formula  space group  system  theory  result
HfPtGe  P-62m  -  GGA-PBEsol  density of states within about 0.2 eV of the Fermi energy 0.363 states/eV per atom; relative energy E_rel (reference: F-43m structure) 70.53 meV atom⁻¹
TiPt4Al3  P4/mmm  -  HSE06 hybrid DFT  density of states within about 0.2 eV of the Fermi energy 0.369 states/eV per atom
GaAl2Sb3  Immm  -  GGA-PBEsol  density of states within about 0.2 eV of the Fermi energy 0.356 states/eV per atom
TiV2CN2  P-3m1  on the lattice of TiNb2CN2  r2SCAN+SOC  density of states within about 0.2 eV of the Fermi energy 0.756 states/eV per atom
MgZrNi2  Fm-3m  +1.5% shear strain between [001] and [110]  PBEsol+SOC  density of states within about 0.2 eV of the Fermi energy 0.716 states/eV per atom; Fermi-surface average of v_F 4.465 10⁵ m/s
YCo2Zn  R3m  -  vdW-DF2  density of states within about 0.2 eV of the Fermi energy 0.963 states/eV per atom; Fermi-surface average of v_F 2.395 10⁵ m/s; spin polarisation in the vicinity of the Fermi level -39.50 %; maximum local spin moment 1.203 μB
In4GaAsSb4  R3m  at 6 GPa  GGA-PBEsol  density of states within about 0.2 eV of the Fermi energy 0.036 states/eV per atom
Mg2PtAg  Fm-3m  -  GGA-PBEsol  density of states within about 0.2 eV of the Fermi energy 0.308 states/eV per atom; Fermi-surface average of v_F 10.58 10⁵ m/s; direction-averaged Drude plasma frequency 7.622 eV; product of resistivity and electron mean free path, averaged over directions 9.286 10⁻¹⁶ Ω m²